r2SCAN+SOC gives AsLa₂Se [C2/c, #15] a density of states within about 0.4 eV of the Fermi level of 0.416 states/eV per atom.
DFT-r2SCAN predicts that Pb substituting for Bi (site 2 of 2) in SrBiO3 [C2/c] (1 in 8) has a lattice constant a of 10.54 Å, a lattice constant b of 6.042 Å, a lattice constant c of 10.33 Å, a mean distance from the doped site to its 6 nearest neighbours of 2.240 Å and a change in volume per atom of -0.476 %.
PET-OMat-S (machine-learned potential) predicts that Ca6PdBi2 [P-62m] has an elastic constant C44 of 19.87 GPa, a Poisson's ratio (Hill average) of 0.257, a longitudinal speed of sound in a polycrystal of 3.562 km/s, a transverse speed of sound in a polycrystal of 2.038 km/s and an elastic Debye temperature of 213.0 K.
DFT-HSE06 predicts that an Ag₂CoCu₃(112̄0) slab [P3̄m1, #164] (d_slab = 8.0 Å) (remark: doubtful: it includes the strain energy of another functional's geometry) has a surface energy of 1.04 J/m².
PET-OMat-S (machine-learned potential) predicts that Al₃Hf₂NiPt₂Ti [Amm2, #38] has an elastic Debye temperature of 331.3 K.
DFT-HSE06 gives Cu_{As} in rhombohedral As₂Te₃ (1 in every 14 substituted) a computed widest gap near the Fermi level of 0.646 eV and a computed gap between filled and empty levels of 0.000 eV. In the lab, undoped As2Te3 (C2/m) shows a band gap of 1.0 eV (298 K).
r2SCAN+SOC predicts that a BaCl₆InLi(112̄0) slab [P312, #149] (d_slab = 6.6 Å) has an electron affinity of 3.84 eV.
DFT-r2SCAN gives N_{C}× in CNTi₆ [P3̄1c, #163] (48-atom simulation cell) a mean outward shift of the defect site's first shell of neighbours of -0.028 Å and a largest shift of a host atom of 0.034 Å.
SevenNet-l3i5 (machine-learned potential) gives a neutral O vacancy in ZnInNO [Pca21] (32-atom cell, from the pure elements) a formation energy of 4.39 eV.
AM05 predicts that Rb substituting for Sr in SrTiVO5 [C2/c] (1 in 4) (remark: doubtful: it includes the strain energy of another functional's geometry) has a substitution energy of 2.25 eV.
optB88-vdW predicts that V_{Nb}× in C₈NbSi₇ [P4̄m2, #115] (64-atom simulation cell) has a density of states within about 0.4 eV of the Fermi level of 0.139 states/eV per atom.
DFT-r2SCAN gives a neutral W vacancy (next to 12 Co, 1 Nb and 3 Ta) in TaNbW2Co8 [P3m1] (36-atom cell) a mean outward shift of the defect site's first shell of neighbours of -0.032 Å and a largest shift of a host atom of 0.137 Å.